With HSE06 ΔSCF on r²SCAN+rVV10 geometries, we obtain for a surface Zr atom (bonded to 6 O; 1.4 Å below the adsorbate-free surface's top heavy atom) beside intact adsorbed SiMe3(NMe2) on OH-terminated m-ZrO2(-111) (4.5 bridging OH nm⁻²) (adsorbate coverage of 0.75 per nm²) (remark: its lab check passed, but had no case like this; a bond of the surface opens; less sure for a transition metal in a compound) a XPS chemical shift of Zr 3d5/2 from the substrate component of 0.32 eV.